DFT results

1. Cd5S2Se2Te [I-4m2], neutral Cd vacancy (next to 4 S), 30-atom cell, from the pure elements: r2SCAN formation energy 4.29 eV